First-principles data

Compound & System & Functional & Remark & Result \\
\hline
the aqueous cleavage of the Si-O bond of Si(CH3)(OH)2-OSiH3 (a cluster model of a low-k organosilicate) by HF2⁻ & 3 further explicit waters, etchant at 1 mol/L, associative path & DLPNO-CCSD(T)/CBS//B3LYP-D4 plus ωB97M-V/SMD solvation & this method missed its lab check; the change with temperature is unreliable & log10 of the per-bond transition state theory rate in s⁻¹ at 80 °C in 1 M etchant 1.3 \\
aqueous Ge–Si hydrolysis (cluster: GeH$_{2}$(SiH$_{3}$)-SiH$_{3}$, model for: SiGe, reagent: H2O, assisting species: H$_{3}$PO$_{4}$) & 3 extra explicit H2O, [etchant] = 1 M, direct route, no adduct & r²SCAN-D4/SMD//B3LYP-D4 & this method missed its lab check; the change with temperature is unreliable; ωB97M-V's barriers for Ge and SiGe are far above those from measured etch rates & log10 of the per-bond transition state theory rate in s⁻¹ at 80 °C in 1 M etchant -17.6; log10 of the per-bond transition state theory rate in s⁻¹ at 160 °C in 1 M etchant -13.7 \\
silicon nitride wet-etch step in which aqueous HF with acetic acid breaks the Si-N bond of the model cluster Si(NHSiH$_{3}$)$_{2}$F-NHSiH$_{3}$ & 3 extra explicit H2O, [preassociated etchant] = 1 M, associative mechanism & PBE0-D3(BJ)/SMD//B3LYP-D4 & this method missed its lab check; the change with temperature is unreliable; ωB97M-V's Si-N barriers are far below those from measured etch rates & log10 k (Eyring, per bond, k in s⁻¹, 80 °C, 1 M preassociated etchant) 4.1 \\
the aqueous cleavage of the Si-Si bond of SiH(OH)2-SiH3 (a cluster model of silicon) by HF & 3 further explicit waters, etchant at 1 mol/L, associative path & DLPNO-CCSD(T)/CBS//B3LYP-D4 plus ωB97M-V/SMD solvation & this method missed its lab check; the change with temperature is unreliable & log10 of the per-bond transition state theory rate in s⁻¹ at 80 °C in 1 M etchant -0.3 \\
aqueous Si-O scission with F⁻ as the etching species (SiF$_{3}$-OSiH$_{3}$ cluster for SiO$_{2}$) & with 3 extra explicit water molecules and 1 M etchant, via an associative route & LC-ωPBE-D3(BJ)/SMD//B3LYP-D4 & this method missed its lab check; the change with temperature is unreliable; rough, as its top isn't a saddle & log10 of the per-bond transition state theory rate in s⁻¹ at 80 °C in 1 M etchant 3.7 \\
H$_{2}$SO$_{4}$ attack on an Al(OH)$_{2}$(H$_{2}$O)-OAl(OH)$_{2}$(H$_{2}$O) cluster representing Al$_{2}$O$_{3}$ with Al–O bond rupture in aqueous medium & 3 additional explicit water molecules, 1 M preassociated etchant, incoming ligand binds to the metal first & LC-ωPBE-D3(BJ)/SMD//B3LYP-D4 & this method missed its lab check; the change with temperature is unreliable; the metal has fewer neighbors than in many solids, so may react far more easily than its film; the metal may hold too few waters; ωB97M-V's barriers on metals are below measured ones; forms with a further bridge, which can be much lower, were left out & log10 k (Eyring, per bond, k in s⁻¹, 80 °C, 1 M preassociated etchant) 2.9; log10 k (Eyring, per bond, k in s⁻¹, 160 °C, 1 M preassociated etchant) 4.4 \\
aqueous cleavage of the Si-Si bond of Si(AsH2)(SiH3)(OH)-SiH3 (a cluster model of silicon with arsenic) by F⁻ & with 3 extra explicit water molecules and 1 M etchant, via an associative route & r²SCAN-D4/SMD//B3LYP-D4 & this method missed its lab check; the change with temperature is unreliable & log10 of the per-bond transition state theory rate in s⁻¹ at 80 °C in 1 M etchant 0.7 \\
the aqueous cleavage of the Si-O bond of SiF3-OPO(OH)2 (a cluster model of phosphosilicate glass) by water (helped by H3PO4) & 3 further explicit waters, etchant at 1 mol/L, associative path & r²SCAN-D4/SMD//B3LYP-D4 & this method missed its lab check; the change with temperature is unreliable & log10 of the per-bond transition state theory rate in s⁻¹ at 80 °C in 1 M etchant 9.6; log10 of the per-bond transition state theory rate in s⁻¹ at 160 °C in 1 M etchant 10.2 \\
the aqueous cleavage of the Si-Si bond of SiH(SiH3)2-SiH3 (a cluster model of silicon) by HF & 3 further explicit waters, etchant at 1 mol/L, direct path with no adduct & PBE0-D3(BJ)/SMD//B3LYP-D4 & this method missed its lab check; the change with temperature is unreliable & log10 of the per-bond transition state theory rate in s⁻¹ at 80 °C in 1 M etchant -7.0 \\
reaction of SiF$_{3}$-OPO(OH)$_{2}$ (phosphosilicate glass model cluster) with HF$_{2}$⁻ in water to break the Si–O bond & with 3 extra explicit water molecules and 1 M etchant, via an associative route & r²SCAN-D4/SMD//B3LYP-D4 & this method missed its lab check; the change with temperature is unreliable & log10 of the per-bond transition state theory rate in s⁻¹ at 80 °C in 1 M etchant 7.6 \\
aqueous cleavage of the Sn-O bond of Sn(CH3)(OH)2-OSn(OH)2CH3 (a cluster model of a tin-oxo resist) by two HF & 3 additional explicit water molecules, 1 M preassociated etchant, incoming ligand binds to the metal first & PBE0-D3(BJ)/SMD//B3LYP-D4 & this method missed its lab check; the change with temperature is unreliable; the metal has fewer neighbors than in many solids, so may react far more easily than its film; the metal may hold too few waters; ωB97M-V's barriers on metals are below measured ones; forms with a further bridge, which can be much lower, were left out & log10 k (Eyring, per bond, k in s⁻¹, 80 °C, 1 M preassociated etchant) 8.2 \\
aqueous oxidation of the Si-Si bond of Si(OH)-Si at a corner of a ten-atom cage cut from silicon and capped with H, as on a (111) face (a cluster model of silicon) by H2O2 & explicit solvation by 3 extra waters, 1 molar etchant, oxidation in more than one elementary step & LC-ωPBE-D3(BJ)/SMD//B3LYP-D4 & this method missed its lab check; the change with temperature is unreliable & log10 of the per-bond transition state theory rate in s⁻¹ at 80 °C in 1 M etchant -5.3 \\
the aqueous cleavage of the Si-F bond of Si(OH)F2-F by acid hydrolysis with H3O⁺ & 3 further explicit waters, etchant at 1 mol/L, associative path & LC-ωPBE-D3(BJ)/SMD//B3LYP-D4 & this method missed its lab check; the change with temperature is unreliable; probably too high, as the hydronium must stay beside the bond & log10 of the per-bond transition state theory rate in s⁻¹ at 80 °C in 1 M etchant -0.3; log10 of the per-bond transition state theory rate in s⁻¹ at 160 °C in 1 M etchant 0.2 \\
the aqueous oxidation of the Si-Si bond of Si(SiH3)2(OH)-SiH3 (a cluster model of silicon) by ClO⁻ & 3 further explicit waters, etchant at 1 mol/L, multistep oxidation & r²SCAN-D4/SMD//B3LYP-D4 & this method missed its lab check; the change with temperature is unreliable & log10 of the per-bond transition state theory rate in s⁻¹ at 80 °C in 1 M etchant 5.8 \\
breaking of the Zr-O bond in a cluster model of ZrO$_{2}$, Zr(OH)$_{2}$F-OZr(OH)$_{3}$, by HF with H$_{3}$O⁺ participation in the aqueous phase & 3 additional explicit water molecules, 1 M preassociated etchant, incoming ligand binds to the metal first & LC-ωPBE-D3(BJ)/SMD//B3LYP-D4 & this method missed its lab check; the change with temperature is unreliable; the metal has fewer neighbors than in many solids, so may react far more easily than its film; the metal may hold too few waters; ωB97M-V's barriers on metals are below measured ones; forms with a further bridge, which can be much lower, were left out & log10 k (Eyring, per bond, k in s⁻¹, 80 °C, 1 M preassociated etchant) 4.2 \\
the aqueous oxidation of the Si-Si bond of SiH3-SiH3 (a cluster model of silicon) by H2O2 with F⁻ & 3 further explicit waters, etchant at 1 mol/L, its parts already together, multistep oxidation & DLPNO-CCSD(T)/CBS//B3LYP-D4 plus ωB97M-V/SMD solvation & this method missed its lab check; the change with temperature is unreliable & log10 k (Eyring, per bond, k in s⁻¹, 80 °C, 1 M preassociated etchant) -3.0 \\
HBr attack on a MoO$_{2}$(OH)-OMoO$_{2}$OH cluster representing MoO$_{3}$ with Mo–O bond rupture in aqueous medium & 3 additional explicit water molecules, 1 M preassociated etchant, incoming ligand binds to the metal first & LC-ωPBE-D3(BJ)/SMD//B3LYP-D4 & this method missed its lab check; the change with temperature is unreliable; the vibrations don't confirm a saddle; the metal has fewer neighbors than in many solids, so may react far more easily than its film; the metal may hold too few waters; ωB97M-V's barriers on metals are below measured ones; forms with a further bridge, which can be much lower, were left out & log10 k (Eyring, per bond, k in s⁻¹, 80 °C, 1 M preassociated etchant) 3.7 \\
the aqueous cleavage of the Si-Ge bond of Si(OH)3-GeH3 (a cluster model of SiGe) by OH⁻ & 3 further explicit waters, etchant at 1 mol/L, associative path & r²SCAN-D4/SMD//B3LYP-D4 & this method missed its lab check; the change with temperature is unreliable; ωB97M-V's barriers for Ge and SiGe are far above those from measured etch rates & log10 of the per-bond transition state theory rate in s⁻¹ at 80 °C in 1 M etchant 4.5 \\
the aqueous oxidation of the Si-H bond of Si(OSiH3)(SiH3)(OH)-H (a cluster model of silicon with oxygen) by H2O2 & 3 further explicit waters, etchant at 1 mol/L, multistep oxidation & LC-ωPBE-D3(BJ)/SMD//B3LYP-D4 & this method missed its lab check; the change with temperature is unreliable & log10 of the per-bond transition state theory rate in s⁻¹ at 80 °C in 1 M etchant -9.1 \\
aqueous cleavage of the Zn-O bond of Zn(OH)(H2O)2-OZn(OH)(H2O)2 (a cluster model of an oxide of In, Ga, Zn or Sn, such as IGZO or ITO) by acid hydrolysis with H3O⁺ & with 3 extra water molecules treated explicitly, 1 mol L⁻¹ etchant, via hydrolysis & PBE0-D3(BJ)/SMD//B3LYP-D4 & this method missed its lab check; the change with temperature is unreliable; a structure keeps a stray imaginary mode; the metal has fewer neighbors than in many solids, so may react far more easily than its film; the metal may hold too few waters; ωB97M-V's barriers on metals are below measured ones; forms with a further bridge, which can be much lower, were left out & log10 of the per-bond transition state theory rate in s⁻¹ at 80 °C in 1 M etchant 8.5; log10 of the per-bond transition state theory rate in s⁻¹ at 160 °C in 1 M etchant 9.3 \\
the aqueous cleavage of the Ta-N bond of TaO(OH)2-NHTaO(OH)2 (a cluster model of the oxidised surface of a nitride of Ta) by H3PO4 & 3 further explicit waters, etchant at 1 mol/L, a path on which the metal first binds the new group & r²SCAN-D4/SMD//B3LYP-D4 & this method missed its lab check; the change with temperature is unreliable; the metal has fewer neighbors than in many solids, so may react far more easily than its film; the metal may hold too few waters; ωB97M-V's barriers on metals are below measured ones; forms with a further bridge, which can be much lower, were left out & log10 of the per-bond transition state theory rate in s⁻¹ at 80 °C in 1 M etchant 3.1; log10 of the per-bond transition state theory rate in s⁻¹ at 160 °C in 1 M etchant 5.0 \\
aqueous cleavage of the Sn-O bond of Sn(OH)3-OZn(OH)(H2O)2 (a cluster model of an oxide of In, Ga, Zn or Sn, such as IGZO or ITO) by F⁻ & 3 additional explicit water molecules, 1 M etchant, pathway in which the metal first binds the incoming group & LC-ωPBE-D3(BJ)/SMD//B3LYP-D4 & this method missed its lab check; the change with temperature is unreliable; the metal has fewer neighbors than in many solids, so may react far more easily than its film; the metal may hold too few waters; ωB97M-V's barriers on metals are below measured ones; forms with a further bridge, which can be much lower, were left out & log10 of the per-bond transition state theory rate in s⁻¹ at 80 °C in 1 M etchant 4.8 \\
Si–Si bond cleavage in the SiGeSn cluster model Si(SiH$_{3}$)(SnH$_{3}$)(OH)-SiH$_{3}$ by HF$_{2}$⁻ in aqueous solution & with 3 extra explicit water molecules and 1 M etchant, via an associative route & r²SCAN-D4/SMD//B3LYP-D4 & this method missed its lab check; the change with temperature is unreliable; B3LYP-D4 and ωB97M-V disagree, so the saddle may be misplaced & log10 of the per-bond transition state theory rate in s⁻¹ at 80 °C in 1 M etchant -1.7 \\
aqueous cleavage of the In-O bond of In(OH)2(H2O)-OSn(OH)3 (a cluster model of an oxide of In, Ga, Zn or Sn, such as IGZO or ITO) by HF2⁻ & 3 additional explicit water molecules, 1 M etchant, pathway in which the metal first binds the incoming group & PBE0-D3(BJ)/SMD//B3LYP-D4 & this method missed its lab check; the change with temperature is unreliable; rough, as its top isn't a saddle; the metal has fewer neighbors than in many solids, so may react far more easily than its film; the metal may hold too few waters; ωB97M-V's barriers on metals are below measured ones; forms with a further bridge, which can be much lower, were left out & log10 of the per-bond transition state theory rate in s⁻¹ at 80 °C in 1 M etchant 8.5 \\